First-principles data

ordered Mg0.5Cd0.5S0.5Se0.5 [Cm, no. 8], neutral magnesium monovacancy (next to 3 S and 1 Se), 36-atom simulation cell, with respect to the elemental phases | GGA-PBEsol (remark: doubtful) | defect formation enthalpy ΔHf: 5.6 eV
ZrAgZn2 [P4/mmm], Al substituting for Zn, 1 in 16 | GGA-PBEsol | DOS near EF (about ±0.4 eV): 0.535 states/eV per atom
NaKTeBr6 [P312, no. 149], (11-20) surface plane, 14.7 Å thick film | HISS | calculated direct band gap: 2.479 eV
α-Ti [P63/mmc], Ga substituting for Ti, 5.56% Ga | r²SCAN | DOS near EF (about ±0.4 eV): 1.089 states/eV per atom